Formula, Symmetry, System, Theory, Remark, Result
Cs3AcF6, P21/c, (111) surface, r2SCAN, perhaps lowered by a distortion, surface energy per unit area 0.23 J m-2
FeIrZr(103) surface, "Imma, no. 74", -, r2SCAN, -, work function φ 4.05 eV
Ba₂Bi₂O₅(100) surface, "P2₁/c, no. 14", -, r2SCAN, -, surface energy per unit area 0.31 J m-2
Ba3Sc4O9, R-3m, wavelength: 589, HSE06, -, real part of the complex refractive index at 589 nm from HSE06 bands 2.00; birefringence at 589 nm from the HSE06 band structure 0.056
Mg2ZnSe2S, P21, -, r2SCANh, -, theoretical Eg^dir 3.71 eV; theoretical density 3.53 g/cm³; formation energy with respect to competing phases 24 meV/atom
F₆MgRb₂Zn, "P4/mmm, no. 123", -, "derived from HSE06, and from the study of self-trapping (r2SCAN, with the carrier's self-interaction removed), with any spin-orbit correction", -, "theoretical conduction band minimum relative to the small hole polaron level, with any spin-orbit correction to Eg 4.79 eV"
O₆TaV₂, "P1, no. 1", -, HSE06, the magnetic order is undecided, maximum on-site magnetic moment 1.49 Bohr magnetons; Js 0.34 T; magnetic energy difference ΔE = E_other − EFM (lowest-energy other order) 0.0 meV per magnetic atom
LaAg2Zn3, P6/mmm, "neutral La vacancy, La-rich", r2SCAN, -, defect formation enthalpy ΔHf 2.84 eV
Al₃Hf₂Zn₃, "P4mm, no. 99", -, r2SCAN, -, area-averaged γ of the equilibrium crystal shape (ECS) 1.82 J m-2; dominant facet family's share of the equilibrium crystal shape (ECS) area 31 %; flatness of the equilibrium crystal habit 1.052; elongation of the crystal's equilibrium form 1; Wulff shape sphericity Ψ 0.96; formation energy ΔEf for a 5 nm crystallite -0.161 eV/atom
3C-CSi, -, Hᵢ center, the study of a defect in DD-RSH-CAM (with r2SCAN's lattice and size correction), -, "defect acceptor level above the VBM (DD-RSH-CAM) 1.92 eV; DD-RSH-CAM depth of the defect's deepest level from the nearer band edge 0.53 eV; DD-RSH-CAM donor level of Hi below the conduction band minimum 0.53 eV; ΔE_form(H_i, q = +1, EF = E_VBM) from DD-RSH-CAM with a H₂(g) reservoir 1.16 eV"
In₃Te₂(0001) surface, "R-3m, no. 166", -, r2SCAN, -, surface energy per unit area 0.24 J m-2
GeMn₇N₂, "P4/mmm, no. 123", -, r2SCAN, -, formation energy -0.34 eV/atom
N₆TbTi₄, "Cmcm, no. 63", -, r2SCAN, -, K0 239 GPa
η-Mn₃N₂(110) surface, -, -, r2SCAN, -, work function φ 3.54 eV
Rh₂SnV(111) surface, "I4/mmm, no. 139", -, r2SCAN, -, surface energy per unit area 1.87 J m-2
Sr3GaO, Pm-3m, (210) surface, r2SCAN, -, surface energy per unit area 0.71 J m-2